DFT results

c-[CCH(O)CHCCHCH]* → CHCCHCHCCHO* on W(110); rev-vdW-DF2 (remark: this method missed its lab check); forward activation barrier from the adsorbed reactant: 0.29 eV
gas-phase dissociative electron attachment e⁻ + Si(OH)3(OEt) → Si(OH)2(OEt)⁻ + OH; r2SCAN-D4//ωB97X-D3(BJ) (remark: not checked against measurements); thermodynamic energy threshold E_thr at 0 K: 4.45 eV
HCl adsorbed on Si(111), with one Cl on each top Si atom, coverage 0.87 per nm², intact; HSE06-D3//r2SCAN+rVV10 (remark: not checked against measurements); adsorption energy E_ads (negative = exothermic): -0.16 eV
α-cristobalite SiO2(101) with 4.9 single silanols per nm², band of the bend of OH bonded to Si (2 modes per cell) at the reacting site before the step O-HfCl3* + H2O → O-HfCl2(OH)* + HCl (earlier: HfCl4 binds at O-H and loses Cl as HCl), 1.6 nm² cell; GGA-PBEsol (remark: not checked against measurements; less sure, as it couples to atoms that were held); surface-normal component of the infrared intensity per cell: 72 km/mol
amorphous Ga-Zn oxide (Ga:Zn = 1:1), O atom (bonded to 2 Ga and 1 Zn; 3.14 Å from the defect) at an O vacancy (charge +2; the missing O was bonded to 2 Ga and 2 Zn; nearest metals Ga at 2.5 Å, Zn at 2.6 Å, Zn at 3.0 Å, Ga at 3.1 Å and Zn at 3.1 Å); r²SCAN (remark: not checked against measurements; a learned potential made the glass; without the cell's charged background, about 0.2 eV higher per unit of positive charge; with the core hole its sign may differ); initial-state ΔBE(O 1s) vs. the O mean in the defect-free film: 0.34 eV; O 1s binding energy shift in the initial-state approximation, relative to the same atom without the defect: 0.29 eV
Al(CH₃)₃Cl/Rh(111); rev-vdW-DF2 (remark: this method missed its lab check; a pose with a barely broken bond is lower; some starts fell apart, so it may be short-lived); formation energy w.r.t. Al(s) + CH₄(g) + HCl(g) + H₂(g): -0.21 eV
conversion of adsorbed MoBr₄ and adsorbed SiH₃ into adsorbed MoBr₃ and adsorbed SiH₃Br on Si-terminated tetragonal MoSi₂(112); r2SCAN+rVV10//rev-vdW-DF2 (remark: the same calculation in rev-vdW-DF2 missed its lab check; only an estimate, as no saddle converged); activation barrier with respect to the separately adsorbed reactants: 0.32 eV
gas-phase reaction SnCl4(NH2Me) → SnCl4 + MeNH2; a collision-limit estimate on ωB97M(2)//PBE0-D3(BJ) (remark: not checked against measurements); common logarithm of an upper bound on the high-pressure-limit rate constant in s⁻¹ at 200 °C: 9.2; common logarithm of an upper bound on the high-pressure-limit rate constant in s⁻¹ at 300 °C: 10.7; common logarithm of an upper bound on the high-pressure-limit rate constant in s⁻¹ at 400 °C: 11.7
1,2,4-triazole adsorbed on β-Si3N4(0001) with 6.0 NH2 and 6.0 NH per nm², coverage 0.67 per nm², intact; r2SCAN+rVV10; net charge of the adsorbed species by Bader partitioning: -0.07 e; adsorption-induced change in vacuum level, ΔE_vac: 0.68 eV
ionizing electron–Ru(CO)₂(PF₃) collision in the gas phase that yields the Ru(CO)(PF₃) cation, a neutral CO fragment and 2 free electrons; B2GP-PLYP-D3(BJ)//ωB97X-D3(BJ) (remark: not checked against measurements); thermodynamic energy threshold E_thr at 0 K: 9.43 eV
cubic GaAs (gallium arsenide) (space group No. 216), interstitial Ni at the core of the 30° Shockley partial dislocation with Ga core atoms, Burgers vector 1/6⟨112⟩, line along ⟨110⟩, glide plane (111), core structure: glide set, with its core atoms paired along the line, one defect per 16.0 Å of line; r²SCAN (remark: this method missed its lab check in Si); defect–dislocation binding energy at EF = EV + 0.18 eV, positive for attraction: 0.69 eV; defect–dislocation binding energy at EF = EV + 0.88 eV, positive for attraction: 0.59 eV
gaseous IrCp(SMe2), name: (cyclopentadienyl)(dimethyl sulfide)iridium; ωB97M-V//ωB97X-D3(BJ) (remark: a ground state's spin is unsure); E(cation, optimized) − E(cation, neutral geometry): -0.43 eV; E(anion//anion) − E(anion//neutral): -0.53 eV
the gas-phase reaction InHCl2 → InHCl + Cl; a collision-limit estimate on CCSD(T)//PBE0-D3(BJ) (remark: not checked against measurements); common logarithm of an upper bound on the high-pressure-limit rate constant in s⁻¹ at 200 °C: -24.9; common logarithm of an upper bound on the high-pressure-limit rate constant in s⁻¹ at 300 °C: -17.6; common logarithm of an upper bound on the high-pressure-limit rate constant in s⁻¹ at 400 °C: -12.5
the gas-phase dissociative ionization e⁻ + SiOCl2 → SiCl2 + O⁺ + 2 e⁻; PBE0-D3(BJ)//ωB97X-D3(BJ) (remark: not checked against measurements); thermodynamic energy threshold E_thr at 0 K: 19.16 eV
aqueous SiH₂(SiH₃)-SiH₃ + H2O reaction assisted by NH₃ (Si–Si cleavage in a cluster model of silicon), 3 further explicit waters, etchant at 1 mol/L, associative path; LC-ωPBE-D3(BJ)/SMD//B3LYP-D4 (remark: this method missed its lab check; the change with temperature is unreliable); decadic logarithm of the Eyring–Polanyi rate per bond in s⁻¹ at 80 °C with etchant at 1 mol dm⁻³: -2.4
am-InGaZnO₄, O atom (bonded to 3 In; 3.45 Å from the defect) at an O vacancy (charge 0; the missing O was bonded to 3 In and 1 Zn; nearest metals Zn at 1.6 Å, In at 1.6 Å, In at 2.3 Å, In at 2.5 Å and Ga at 3.6 Å); LAK on r2SCAN geometries (remark: such values missed their lab check; a learned potential made the glass); electric quadrupole coupling constant C_Q of the O-17 nucleus: 4.47 MHz